The band of the O-H stretch of weakly hydrogen-bonded OH bonded to two Hf (the higher in wavenumber of 2 such; 2 modes per cell) at the reacting site after the step O-H* + HfCl4 → O-HfCl3* + HCl on amorphous HfO2 with 6.7 OH per nm² (1.2 nm² cell) was studied in rev-vdW-DF2 (remark: one small patch, and a learned potential made the glass; the product may have lower forms), where its mean length of the stretching bonds equals 0.975 Å.
Within rev-vdW-DF2, cyclo[CH2CH2CH2CH2CH2] adsorbed on Pt(111) (remark: this method missed its lab check on binding energies) is found to have a harmonic free energy of adsorption at 10 Pa (200 °C) of 0.50 eV, a harmonic free energy of adsorption at 10 Pa (300 °C) of 0.74 eV and a harmonic free energy of adsorption at 10 Pa (400 °C) of 0.98 eV.
The band of the Si-O stretch of OH bonded to Si (mixed with the bend of OH bonded to Si; motion of the slab's own bonds; 5 modes per cell) at the reacting site before the step Y-O-H* + HfCl4 → Y-O-HfCl3* + HCl (earlier: YCp3 binds at O-H and loses Cp as CpH, then H2O replaces the grafted group's Cp with OH, releasing CpH (twice)) on α-cristobalite SiO2(101) with 4.9 single silanols per nm² (1.6 nm² cell) was studied in r2SCAN+rVV10 (remark: such values missed their lab check in r2SCAN+rVV10; one OH had gained or lost an atom beforehand, which the equation doesn't show; noisy force constants), where its harmonic wavenumber of the band's lowest mode equals 882 cm-1, its harmonic wavenumber of the band's highest mode equals 954 cm-1, its harmonic wavenumber (as seen by a field normal to the surface) equals 938 cm-1 and its harmonic wavenumber (as seen by a field parallel to the surface) equals 907 cm-1.
Within r2SCAN+rVV10//rev-vdW-DF2, the splitting of surface-bound SiH3Cl into adsorbed SiH3 and one chlorine adatom on the silicon-terminated (111) face of NiSi2 precovered with 15.6 nickel atoms per square nanometer (in-plane cell area 1.15 nm²) (remark: the same calculation in rev-vdW-DF2 missed its lab check on clean surfaces' barriers; it binds differently on the clean surface) is found to have an energy of the transition state less that on the clean surface, both relative to the gas of -2.18 eV.
Within PBEsol ΔSCF on r2SCAN+rVV10 geometries, a Si atom (in BrSi; bonded to Br, and to 4 Mo of the surface) of reacted SiBr4 (split into BrSi (on Mo) and 3 × Br (on Mo)) on bare Mo(110) (coverage 0.89 per nm²) (remark: not checked against measurements; other products may be lower) is found to have a core-level Si 2p3/2 binding-energy shift (relative to Si bonded to 4 Br in gaseous SiBr4, after adding the adsorbate-free surface's work function) of -5.49 eV.
Within harmonic transition-state theory on r2SCAN+rVV10//rev-vdW-DF2, the elementary step Ti(C6H6)2(NH3)* → Ti(C6H6)(NH3)* + C6H6* on TiN(100) with mixed N/Ti termination (remark: the same calculation in rev-vdW-DF2 missed its lab check on barriers; the path may rise further; only an estimate, as no saddle converged) is found to have a log10 of the forward rate constant in s⁻¹ (200 °C) of 4.7, a log10 of the forward rate constant in s⁻¹ (300 °C) of 6.0, a log10 of the forward rate constant in s⁻¹ (400 °C) of 7.0 and a log10 of the backward rate constant in s⁻¹ (300 °C, per site at unit coverages) of -1.8.
the product complex of the gas-phase silylation ZrF4 + SiHCl3 → Zr(SiCl3)F3 + HF (singlet) was studied in ωB97X-D3(BJ), where its entropy at 298 K and 1 bar relative to the separated reactants equals -139.0 J/(mol K) and its total Hirshfeld charge on the first reactant's atoms equals -0.06 e.
An ordered monolayer of the thiol C12H23F3S (R-SH → RS* + ½ H2, R = 12,12,12-trifluorododecyl) on bare (111)-oriented iridium surface (3.93 × 10¹⁴ molecules/cm², 1 per cell) was studied in r2SCAN+rVV10 on rev-vdW-DF2 geometries (remark: not checked against measurements; a thicker slab probably binds a little more strongly), where its reaction energy per molecule (from the uncoated surface and the gas, negative if favourable) equals -3.01 eV.
A C atom (in CH3; bonded to 3 H, and to 3 Ta of the surface) of reacted SiMe3Cl (split into C2H6Si (on Ta), CH3 (on Ta) and Cl (on Ta)) on bare θ-TaN(0001), ending in Ta (coverage 1.12 per nm²) was studied in RPBE ΔSCF on r2SCAN+rVV10 geometries (remark: not checked against measurements; the surface is metastable, as it has a lower form; other products may be lower), where its core-level C 1s binding-energy shift (relative to C bonded to 3 H and Si in gaseous SiMe3Cl, after adding the adsorbate-free surface's work function) equals -0.78 eV.
Within r2SCAN, an O atom (bonded to 1 In, 1 Ga and 1 Zn; 3.15 Å from the defect) at an O vacancy (charge +2; the missing O was bonded to 2 In and 2 Zn; nearest metals Zn at 2.2 Å, Zn at 2.2 Å, Ga at 2.7 Å, In at 2.8 Å and In at 2.9 Å) in amorphous phase of In-Ga-Zn-O with 1:1:4 cation stoichiometry (remark: not checked against measurements; a learned potential made the glass; without the cell's charged background, about 0.2 eV higher per unit of positive charge; with the core hole its sign may differ) is found to have an initial-state O 1s binding-energy shift (relative to its element's mean in the defect-free film) of 0.03 eV and an initial-state O 1s binding-energy shift (relative to the same atom without the defect) of 0.39 eV.
Within r2SCAN, (100) cleavage of BeSe (F-43m, #216) (cleavage between adjacent Se and Be planes spaced 1.29 Å apart) is found to have a density of broken bonds of 15.0 per nm² and a longitudinal elastic stiffness along the plane's normal of 135 GPa.
Within HSE06 ΔSCF, an O atom (bonded to 2 Ge at 1.73 to 1.88 Å with an angle of 138°; 0.0 Å from the defect's centre; 4.4 Å into the amorphous GeO2 from the interface) at an O dangling bond (backed by one Ge) (charge -1; 4.4 Å into the amorphous GeO2 from the interface) in a stack of GeO2 on (001) germanium (model 2) (remark: atoms' shifts narrowly missed their lab check; one small model of the interface) is found to have a core-level O 1s binding-energy shift (relative to the mean line inside the amorphous GeO2 without the defect) of -1.54 eV.
Within r2SCAN, an O atom (bonded to 2 In and 1 Ga; 2.87 Å from the defect) at interstitial H (charge -1; as H on metal; nearest metals Zn at 1.7 Å, In at 2.0 Å, Ga at 3.0 Å, In at 3.3 Å and Zn at 3.4 Å) in amorphous In-Ga-Zn oxide (In:Ga:Zn = 3:2:1) (remark: not checked against measurements; a learned potential made the glass; usually not the lowest form at this charge; includes a lasting rearrangement of the glass; without the cell's charged background, about 0.2 eV higher per unit of positive charge; with the core hole its sign may differ) is found to have an initial-state O 1s binding-energy shift (relative to its element's mean in the defect-free film) of 0.37 eV and an initial-state O 1s binding-energy shift (relative to the same atom without the defect) of -0.16 eV.
The etch step Cl(g) → Cl (on the site's own Si and its neighbour Si), with the surface's Si-Si (the named bond) parted (the first reaction of Cl• near the Si-Si dimer bond of (*Si)2(*SiCl)SiCl; doped with As; As in place of a subsurface Si, two bonds from the site) on (2×1) Si(100) with one chlorine atom chemisorbed on each atom of the surface dimers (simulation cell of 1.18 nm²) was studied in r2SCAN+rVV10 (remark: not checked against measurements; a state is metallic, and so sensitive to the k-mesh; for very heavy doping, and the dopant's effect is uncertain by about 0.1 eV; without the halogen atom's spin-orbit coupling), where its reaction energy (from the separated reactants to the product) equals -2.41 eV.
Within RPBE, a single Nb adatom on Ru(0001), with a quarter layer of O in hcp hollows (2×2) (including any reaction with the surface) (remark: the same calculation in r2SCAN+rVV10 missed its lab check; it reacts with the surface, and a lower structure may well be missing) is found to have a binding energy against the free atom (positive if bound) of 7.27 eV.
Within r2SCAN+rVV10//rev-vdW-DF2, the reaction SiI2N(CH3)2* → N(CH3)2* + SiI2* on Mo/Si-terminated tetragonal MoSi2(110) (remark: the same calculation in rev-vdW-DF2 missed its lab check; an adsorbate has partly split; the barrier may be far too high, as the path may not begin at the reactant's lowest pose) is found to have an activation barrier from the adsorbed reactant of 1.48 eV.
Within DD-RSH-CAM, Pd on La's site in rhombohedral LaAlO3 (R-3c) is found to have a highest stable charge of 1 e and a lowest stable charge of -3 e.
Within rev-vdW-DF2, SiH3I adsorbed on Co/Si-terminated CoSi2(110) is found to have a zero-point energy change on adsorption of -0.01 eV, a net Bader charge on the adsorbate of -0.09 e, a work function change on adsorption (one adsorbate per 1.21 nm²) of -0.28 eV and a highest harmonic wavenumber of the adsorbate of 2123 cm-1.
Within HSE06 on r2SCAN+rVV10 geometries, Mg-Mo codoped zincblende AlN with 6.25% and 2.08% of the cations replaced, respectively (zero stress, one Al44Mg3MoN48 special quasirandom structure (SQS)) (remark: not checked against measurements) is found to have an energy relative to the wurtzite phase of 43.6 meV per formula unit.
bulk InAs (F-43m) in which 1.56% of the indium sites are occupied by calcium (impurity density 2.8×10²⁰ cm⁻³) (neutral dopants periodically arranged on sites of -43m symmetry, undoped lattice constants from r2SCAN+rVV10) was studied in r2SCAN (remark: not checked against measurements), where its mean nearest-neighbor distance of Ca equals 2.779 Å, its displacement of Ca from the lattice site equals 0.00 Å and its mean nearest-neighbor distance of the replaced atom in the undoped host equals 2.634 Å.
Within r2SCAN, a Se substitutional on S next to a N substitutional on S in 2H-MoS2 (P6_3/mmc, #194) (2H polytype, at the measured lattice, charge 0, C1 symmetry, local vibrational mode: the highest of 4) is found to have an isotope shift of the harmonic wavenumber (¹⁵N in place of ¹⁴N at the defect's N) of -17.5 cm-1.
Within HSE06, a Ge substitutional on Si next to a B substitutional on Si in β-Si3N4 (charge 0, spin 1/2, about Cs symmetry, nucleus: B with 4 N at 1.58 to 1.69 Å, part of the defect, 1.69 Å from the atom with the most spin) is found to have a quadrupole coupling eQVzz/h of ¹¹B of 1.04 MHz, a field-gradient asymmetry η of 0.17, a net spin on the atom (in its Voronoi cell) of -0.012 electrons, a net s spin on the atom (in its PAW sphere) of -0.003 electrons and a net p spin on the atom (in its PAW sphere) of -0.012 electrons.
A Zn atom (bonded to 4 O at 1.84 to 2.13 Å; 5.4 Å from the defect's centre; 1.7 Å into the amorphous InGaZnO4 from the interface) at an O vacancy with added H (charge +3; 0.3 Å into the amorphous InGaZnO4 from the interface) in a stack of amorphous InGaZnO4 with an amorphous SiO2 overlayer (model #2) was studied in r2SCAN ΔSCF on HSE06 geometries (remark: atoms' shifts narrowly missed their lab check; one small model of the interface; includes a wider rearrangement of the stack; atoms move off their sites; the passivant doesn't stay bonded at the defect), where its core-level Zn 2p binding-energy shift (relative to the mean line inside the amorphous InGaZnO4 without the defect) equals 1.13 eV.
An Os substitutional on Al in α-Al2O3 (R-3c, #167) (charge +3, spin 1, about C1 symmetry, nucleus: O with 3 Al at 1.92 to 2.13 Å and 1 Os at 1.96 Å, 1.96 Å from the atom with the most spin) was studied in r2SCAN on HSE06 geometries, where its quadrupole coupling eQVzz/h of ¹⁷O equals -3.40 MHz and its net spin on the atom (in its Voronoi cell) equals 0.097 electrons.
An H atom (of a hydroxyl; nearest O at 0.990 and 2.52 Å; its O has Ga at 1.88 Å (which has 5 O), Ga at 2.09 Å (5 O)) at interstitial H (charge -1; as a hydroxyl; nearest metals Zn at 2.3 Å, Ga at 2.3 Å, Ga at 2.4 Å, Ga at 2.7 Å and Ga at 3.0 Å) in amorphous oxide of Ga and Zn in the atomic ratio 5:1 was studied in r2SCAN (remark: such values missed their lab check, which had only other elements; a learned potential made the glass; metals trap two of the electrons; includes a lasting rearrangement of the glass), where its quadrupole coupling C_Q of ²H equals 0.227 MHz and its field-gradient asymmetry η equals 0.07.
A C atom (bonded to 3 H and Si; one of 3 alike) of intact adsorbed SiMe3(NEt2) on bare (110)-oriented tungsten surface (surface coverage 0.88 nm⁻²) was studied in PBEsol ΔSCF on r2SCAN+rVV10 geometries (remark: its lab check passed, but had no case like this), where its core-level C 1s binding energy (from the Fermi level, calibrated to one measured line) equals 284.13 eV.
Within HSE06, S on C's site next to interstitial H in C (Fd-3m) (in its lowest form at each charge) (remark: a charge isn't stable at this strain) is found to have a change in formation energy at -2% biaxial strain in the (001) plane in the most favourable orientation (charge -1, Fermi level at the valence band top) of 840 meV and a change in formation energy at +2% biaxial strain in the (001) plane in the most favourable orientation (charge -1, Fermi level at the valence band top) of -1668 meV.
Within r2SCAN on HSE06 geometries, a missing O atom next to a Sr substitutional on Hf in HfZrO4 (Pc, #7) (polar orthorhombic phase, Hf and Zr in alternate (001) planes, charge -1, spin 1/2, on the O site with 2 Hf and 1 Zr at a mean 2.11 Å, about C1 symmetry, nucleus: Zr with 6 O at 2.03 to 2.24 Å, with the most spin) is found to have a quadrupole coupling eQVzz/h of ⁹¹Zr of -52.2 MHz and a net spin on the atom (in its Voronoi cell) of 0.322 electrons.
N on O's site near the interface of Al2O3 on Al0.25Ga0.75N(0001) (1.7 Å into the amorphous Al2O3 from interface 2, the N face, (000-1), of Al0.25Ga0.75N against Al2O3, at a site bonded to 3 Al) was studied in HSE06 (remark: one site in one model; includes a wider rearrangement of the stack; not converged with the cell's size; this method missed its lab check), where its effective correlation energy U (charge +1) equals -0.70 eV.
Within r2SCAN, a Zn atom (bonded to 4 O; 4.00 Å from the defect) at an O vacancy holding one H (charge -1; as H on metal; the missing O was bonded to 4 Zn; nearest metals Zn at 1.9 Å, Zn at 2.0 Å, Zn at 2.1 Å, Zn at 2.2 Å and Zn at 3.4 Å) in amorphous oxide of Ga and Zn in the atomic ratio 1:5 (remark: such values missed their lab check; a learned potential made the glass; it may ionize in a larger cell; metals trap two of the electrons, and in HSE06 such forms are almost never as stable as charge +1) is found to have a quadrupole coupling C_Q of ⁶⁷Zn of -22.4 MHz and a field-gradient asymmetry η of 0.77.
Within r2SCAN+rVV10 on rev-vdW-DF2 geometries, an ordered monolayer of the thiol C11H24OS (R-SH → RS* + ½ H2, R = 11-hydroxyundecyl) on bare (110)-oriented tantalum surface (4.35 × 10¹⁴ molecules/cm², 1 per cell) (remark: not checked against measurements) is found to have a reaction energy per molecule (from the uncoated surface and the gas, negative if favourable) of -3.94 eV and a work function of the uncoated surface of 5.01 eV.
(100) cleavage of ZnTe (F-43m, #216) (cleavage between adjacent Zn and Te planes spaced 1.53 Å apart) was studied in r2SCAN+rVV10 on r2SCAN geometries (remark: not checked against measurements), where its peak traction (in rigid separation, estimated at r2SCAN's peak opening) equals 16.7 GPa.